Calculated properties

According to r2SCAN0, AlGaN2 (P3m1) (P3m1 ordering, 38% unlike pairs) has a calculated bandgap of 5.2 eV.